Calculations on Ga-site Ca next to Ga-site Al in GaN (charge 0, spin 1/2, about C1 symmetry, nucleus: Ca with 4 N at 2.20 to 2.26 Å, part of the defect, 2.26 Å from the atom with the most spin) with HSE06 hybrid DFT (remark: the isotropic part lacks core polarization) yield a ⁴³Ca principal hyperfine constant A1 (smallest in magnitude) of -5.03 MHz, a middle principal ⁴³Ca hyperfine interaction constant by absolute value of -5.08 MHz and a principal ⁴³Ca hyperfine coupling largest in magnitude of -26.0 MHz.

Calculations on Al-site Ga next to Al-site Ca in AlN (charge 0, spin 1/2, about C1 symmetry, nucleus: Ca with 5 N at 2.18 to 2.92 Å, part of the defect, 2.22 Å from the atom with the most spin) with HSE06 hybrid DFT (remark: the isotropic part lacks core polarization) yield a ⁴³Ca principal hyperfine constant A1 (smallest in magnitude) of -5.89 MHz, a middle principal ⁴³Ca hyperfine interaction constant by absolute value of -6.01 MHz and a principal ⁴³Ca hyperfine coupling largest in magnitude of -29.9 MHz.